First-principles data

We ran rev-vdW-DF2 on SiH adsorbed on the W (110) facet and found that its shortest Si–W bond length between adsorbate and surface is 2.47 Å and its Si-H bond length of the adsorbed species is 1.50 Å.

When V_W–H_ad complex, free-standing 2H-WS2 monolayer is calculated with r2SCAN+rVV10+SOC (remark: such values missed their lab check), the ε(2−/1−) − E_v is 1.94 eV, the E_c − ε(2−/1−) is -0.23 eV and the vacuum-aligned ε(-1/-2) is -3.78 eV.

We ran r2SCAN+rVV10 on the reaction HfCl4 → HfCl3* + Cl* at a full inhibitor layer of ethanol (bound by EtOH → C2H5O* + ½ H2; 5.7 per nm²) on bare Ru(0001) (1.57 nm² cell) (remark: not checked against measurements; the inhibitors move aside, over an unknown barrier) and found that its reaction energy with the products still adsorbed, referenced to the separated reactants is -2.43 eV.

We ran HSE06 on r2SCAN geometries on a Zn atom (bonded to 4 O; 3.43 Å from the defect) at an O vacancy (charge 0; the missing O was bonded to 1 In, 1 Ga and 1 Zn; nearest metals Zn at 1.4 Å, Ga at 1.7 Å, In at 1.9 Å, Zn at 2.8 Å and Zn at 3.4 Å) in a-InGaZnO4 (low density, 5.53 g/cc) (remark: such values missed their lab check; a learned potential made the glass; the sign means little, as η is near 1) and found that its ⁶⁷Zn C_Q is -21.8 MHz.

When wurtzite GaN with Ca on 12.5% of the cation sites and compensating vacancies on 4.17% of the N sites (stress-free, one quasi-random Ga42Ca6N46 cell, uniform polarization reversal through the layered hexagonal structure) is calculated with LDA (remark: not checked against measurements), the energy barrier to polarisation reversal, ΔE_b is 325.5 meV per formula unit, the energy of the switched state referenced to the as-built state, dopants staying on the same sites is -5.6 meV per formula unit and the c-axis spontaneous polarization, half the polarization change on switching is 115.6 μC/cm2.

We ran harmonic transition-state theory on r2SCAN+rVV10//rev-vdW-DF2 on the reaction H2O* → OH* + H* on Si-terminated tetragonal MoSi2(112) precovered with 12.1 O per nm² (1.24 nm² cell) (remark: the same calculation in rev-vdW-DF2 missed its lab check on clean surfaces' barriers; the surface itself rearranges; the layer has a lower arrangement that the search missed; may include a further rebuilding of the surface) and found that its log10 k_fwd (s⁻¹) at 200 °C is 7.7, its log10 k_fwd (s⁻¹) at 300 °C is 8.5 and its log10 k_fwd (s⁻¹) at 400 °C is 9.2.

When the ligand transfer O* + NbCl5 → O-NbCl4* + Cl*, which hands Cl to a top Zn atom (originally bonded to 3 O) on bare (10-10) face of hexagonal wurtzite ZnO (1.34 nm² cell) is calculated with RPBE//r2SCAN+rVV10 (remark: not checked against measurements; a higher saddle may lie on the way), the activation energy from the adsorbed state is 0.08 eV, the energy of the TS referenced to the separated reactants is -1.68 eV and the reverse reaction barrier is 0.58 eV.

When C on Al's site next to F on O's site in alpha-Al2O3 [R-3c] (in its lowest form at each charge) is calculated with HSE06 (remark: the supercell may bias an open shell's anisotropy; not checked against measurements), the change in defect formation energy at -1.5% volumetric strain under hydrostatic deformation, charge state +1, Fermi level at the VBM is -1 meV, the change in defect formation energy at +1.5% volumetric strain under hydrostatic deformation, charge state +1, Fermi level at the VBM is -10 meV, the change in defect formation energy at -2% biaxial strain in the (001) plane for charge state +1, with the Fermi level at the VBM is -274 meV, the strain-induced shift in formation energy for the lowest-energy defect orientation, uniaxial stress along [100], -1% strain, q = +1, E_F = E_VBM is -56 meV and the strain-induced shift in formation energy for the lowest-energy defect orientation, uniaxial stress along [100], +1% strain, q = +1, E_F = E_VBM is 65 meV.

When interstitial Fe (Fe_i) diffusion in β-Ga2O3 (path: the lowest for long-range travel along one line, charge +2) is calculated with r²SCAN (remark: a rival form or path lies close; the supercell may bias an open shell's anisotropy; not checked against measurements), the ∂E_m/∂ε_biax in the (001) plane, tensile strain positive is -10 meV/% and the slope of the hopping barrier versus tensile strain for uniaxial loading along [100] is -68 meV/%.

When the gas-phase protonolysis TS for Zn(CH3)2 + HCl → Zn(CH3)Cl + CH4 (singlet path) is calculated with ωB97X-D3(BJ), the breaking Zn–C bond length is 2.06 Å, the Mayer bond order of the breaking Zn–C bond is 0.71, the breaking H–Cl bond length is 1.50 Å, the Mayer bond order of the breaking H–Cl bond is 0.55, the length of the forming Zn–Cl bond is 2.57 Å and the Mayer's bond order for the nascent zinc-chlorine bond is 0.35.

When CH3C(C)O* ⟶ CH3CC* + O* at the Si-terminated (011) facet of RhSi (MnP structure type, lattice constants b < a < c) is calculated with harmonic transition-state theory on r2SCAN+rVV10//rev-vdW-DF2 (remark: the same calculation in rev-vdW-DF2 missed its lab check on barriers), the log10 k_fwd (s⁻¹) at 200 °C is -3.4, the log10 k_fwd (s⁻¹) at 300 °C is -0.4, the log10 k_fwd (s⁻¹) at 400 °C is 1.8 and the common logarithm of the rate constant of the back reaction in s⁻¹ per site, at 300 °C and unit coverages is 5.5.

We ran PBEsol on HSE06 geometries on the H–H complex (H_i–H_i) in alpha-quartz SiO2 [P3221, no. 154] (charge -1, spin 1/2, about C2 symmetry, nucleus: O with 2 Si at 1.60 to 1.63 Å, 2.78 Å from the atom with the most spin, mean of 2 alike) (remark: this charge is never the stable one) and found that its a_iso(¹⁷O) is -1.92 MHz, its uniaxial hyperfine constant b of the oxygen-17 nucleus (A∥ = a + 2b) is -1.28 MHz, its ¹⁷O NQCC is -5.20 MHz and its N↑ − N↓ in the atom's Voronoi cell is 0.010 electrons.

When a Ga atom (with a share of the trapped electrons; neighbours O at 1.84, 1.86 and 1.94 Å; nearest metal Ga at 2.47 Å; 2.68 Å from the defect) at an O vacancy holding one H (charge -1; as H on metal; the missing O was bonded to 1 In, 1 Ga and 2 Zn; nearest metals In at 1.8 Å, Zn at 2.0 Å, Zn at 2.3 Å, Ga at 2.7 Å and Ga at 3.5 Å) in In-Ga-Zn oxide (amorphous, 2:1:1 metal atomic ratio) is calculated with r²SCAN (remark: not checked against measurements; a learned potential made the glass; it may ionize in a larger cell; metals trap two of the electrons, and in HSE06 such forms are almost never as stable as charge +1; without the cell's charged background, about 0.2 eV higher per unit of positive charge; with the core hole its sign may differ), the initial-state chemical shift of the Ga 1s binding energy from its mean in the defect-free film is -0.24 eV and the Ga 1s BE shift (initial state only, same atom, defective minus pristine) is -0.17 eV.

When the etch step (*Si)3Si• + CH3Cl(g) → (*Si)3SiCl + CH3(g) (the dangling bond taking Cl from CH3Cl) on Si(111) with a monolayer of H (one on each outermost Si atom) (1.15 nm² cell) is calculated with RPBE//r2SCAN+rVV10 (remark: not checked against measurements), the reactant adsorption energy (negative if bound) is 0.14 eV, the overall reaction energy (isolated reactants to isolated products) is -0.28 eV, the energy of the adsorbed products relative to the separated reactants is -0.26 eV and the energy required to desorb the volatile reaction product is -0.02 eV.

When the reaction HCOOH* → HCO* + OH* on Ir(211) is calculated with rev-vdW-DF2, the C-O separation at the saddle point for the dissociating bond is 1.90 Å, the modulus of the imaginary harmonic frequency of the transition structure on a rigid slab is 285 cm^-1, the Bader charge on the adsorbate in the transition state (net) is -0.58 e and the change in forward activation energy on including zero-point energy is -0.05 eV.

We ran r²SCAN on tetragonal LaIr2Ge2 [P4/nmm, no. 129] (r2SCAN structure) and found that its Fermi velocity averaged over the Fermi surface is 4.84 ×10⁵ m/s.

We ran scalar-relativistic CCSD(T) on an isolated system of one neutral manganese atom and one neutral bismuth atom (lowest electronic state found, relative to the separate atoms) (remark: not checked against measurements; lacks spin-orbit coupling, which matters here; less sure, as one determinant describes the pair poorly) and found that its interaction energy at a separation of 1.3 Å is 58.84 eV.

We ran r2SCAN with HSE06 band edges on the C interstitial (C_i) in cubic BAs (remark: a lower state may be missing) and found that its E_ZPL (electron capture, initial charge +1) is 1.06 eV.

We ran LDA on r2SCAN+rVV10 geometries on a free-standing (100) slab of polar orthorhombic (Pca21) HfO2 with 8 cation layers (polar axis c, bare) (remark: not checked against measurements) and found that its surface energy per unit area (mean of both faces) is 1.92 J m⁻², its ΔE_tot w.r.t. the bulk P21/c phase is 426.1 meV per cation, its polymorph energy of the bulk from which the slab was cut, measured from the monoclinic (P21/c) bulk is 48.6 meV per cation and its absolute vacuum-level difference between the two surfaces is 0.00 eV.

We ran r2SCAN+rVV10 on the reaction Ru(tmm)(CO)3 → Ru(tmm)(CO)2* + CO (Ru(tmm)(CO)3 = tricarbonyl(trimethylenemethane)ruthenium) at a full inhibitor layer of ethanol (bound by EtOH + OH* → C2H5O* + H2O; 4.1 per nm²), less one molecule per cell, on a-TiO2 with an OH site density of 4.1 sites/nm² (1.46 nm² cell) (remark: an unconfirmed saddle; one patch of a glass that a learned potential made) and found that its reacting Ru–O bond distance at the saddle point is 2.96 Å and its reacting Ru–C bond distance at the saddle point is 3.05 Å.

We ran harmonic transition-state theory on RPBE//rev-vdW-DF2 on the reaction Rh(cod)(Cp)* → Rh(cod)* + (Cp)* on Rh(111) (cod: 1,5-cyclooctadiene) (remark: the path may rise further; only an estimate, as no saddle converged) and found that its common logarithm of the rate constant of the back reaction in s⁻¹ per site, at 300 °C and unit coverages is -5.1 and its log10 of the reaction probability per gas-surface collision at 300 °C is -12.1.

When the elementary step CH2* + * → CH* + H* on NiSi2(111) with Si termination is calculated with harmonic transition-state theory on optB88-vdW//rev-vdW-DF2 (remark: the same calculation in rev-vdW-DF2 missed its lab check on barriers), the log10 k_fwd (s⁻¹) at 200 °C is -1.9, the log10 k_fwd (s⁻¹) at 300 °C is 0.7, the log10 k_fwd (s⁻¹) at 400 °C is 2.6 and the common logarithm of the rate constant of the back reaction in s⁻¹ per site, at 300 °C and unit coverages is 4.0.

We ran r2SCAN+rVV10 on polar orthorhombic (Pca21) Hf0.5Zr0.5O2 with Nb on 6.25% of the cation sites and N on 3.12% of the anion sites (stress-free, one quasi-random Hf15Zr15Nb2O62N2 cell, lowest unconstrained path found for polarization reversal in 32 formula units) (remark: not checked against measurements) and found that its energy barrier to polarisation reversal, ΔE_b is 51.5 meV per formula unit.

When an H atom (of a hydroxyl; nearest O at 0.985 and 1.67 Å; its O has Zn at 1.97 Å (which has 4 O), Zn at 2.17 Å (5 O), Zn at 2.37 Å (5 O)) at interstitial H (charge -1; as a hydroxyl; nearest metals Zn at 2.3 Å, Zn at 2.4 Å, Zn at 2.5 Å, Zn at 2.7 Å and Zn at 2.9 Å) in amorphous In-Zn oxide (In:Zn = 1:3) is calculated with HSE06 on r2SCAN geometries (remark: such values missed their lab check, which had only other elements; a learned potential made the glass; it may ionize in a larger cell; metals trap two of the electrons, and in HSE06 such forms are almost never as stable as charge +1; includes a lasting rearrangement of the glass), the ²H quadrupole coupling constant C_Q is 0.231 MHz and the quadrupole asymmetry parameter η is 0.03.

When the aqueous cleavage of the Si-O bond of SiF3-OAs(OH)2 (a cluster model of arsenic-doped oxide) by water (helped by H3PO4) (3 further explicit waters, etchant at 1 mol/L, associative path) is calculated with PBE0-D3(BJ)/SMD//B3LYP-D4 (remark: this method missed its lab check; the change with temperature is unreliable), the log10 of the per-bond transition state theory rate in s⁻¹ at 80 °C in 1 M etchant is 6.7 and the log10 of the per-bond transition state theory rate in s⁻¹ at 160 °C in 1 M etchant is 5.6.

When the gas-phase dissociative ionization e⁻ + Mo(NtBu)2Br2 → Mo(NtBu)2Br⁺ + Br + 2 e⁻ is calculated with r2SCAN-D4//ωB97X-D3(BJ) (remark: not checked against measurements), the thermodynamic threshold energy at 0 K is 10.85 eV.

We ran PBEsol with a finer k-mesh on r2SCAN+rVV10 geometries on a shorted capacitor of polar (Pca21) Hf0.5Zr0.5O2 (001) between Mo(110) electrodes (8 cation planes thick, ordered alloy, bcc Mo strained to fit the film, abrupt single-domain model, polarization counted from cubic fluorite, with 1/2 O added and 1/2 H added for each outermost cation at its top interface) (remark: not checked against measurements) and found that its energy per unit area for upward polarization relative to downward is -0.05 J m⁻².

We ran r2SCAN-D4//ωB97X-D3(BJ) on the gas-phase dissociative electron attachment e⁻ + BBr3(py) → BBr2(py)⁻ + Br (py: pyridine) (remark: not checked against measurements) and found that its thermodynamic threshold energy at 0 K is 1.96 eV.

We ran PBEsol on polar orthorhombic (Pca21) HfO2 with Mg on 3.12% of the cation sites and compensating vacancies on 1.56% of the O sites ((111) film at +3% biaxial strain, one quasi-random Hf31MgO63 cell, uniform polarization reversal with oxygen crossing the cation planes, through Pbcm) (remark: not checked against measurements) and found that its energy barrier to polarisation reversal, ΔE_b is 170.6 meV per formula unit, its energy of the switched state referenced to the as-built state, dopants staying on the same sites is -4.2 meV per formula unit and its c-axis spontaneous polarization, half the polarization change on switching is 73.7 μC/cm2.

We ran r²SCAN on interstitial N in Nb [Im-3m] (in the lowest form on its migration path) (remark: the same calculation in PBEsol missed its lab check) and found that its lowest principal value of the force dipole tensor (positive when it dilates the crystal) is 6.2 eV, its middle principal value of the elastic dipole tensor P_ij (positive = expands the crystal) is 6.2 eV and its P_1 (elastic dipole principal values ordered P_1 ≥ P_2 ≥ P_3, positive for dilatation of the crystal) is 13.3 eV.

We ran optB88-vdW//rev-vdW-DF2 on the reaction CH2NH2* → CH2NH* + H* on Co/Si-terminated CoSi2(110) (remark: not checked against measurements) and found that its ΔE of reaction with adsorbates at infinite separation is -0.02 eV.

We ran transition-state theory on optB88-vdW//r2SCAN+rVV10 on MoCl5 adsorbed on a full inhibitor layer of 1,2,4-triazole (bound by triazole → C2H2N3* + ½ H2; 5.6 per nm²) on bare TiN(100) (1.78 nm² cell, gas at 10 Pa) (remark: not checked against measurements; its electronic state is in doubt; with estimated vibrations) and found that its log10(equilibrium coverage) of the molecularly adsorbed species at 400 °C, as a fraction of sites and with reactions neglected is -5.1.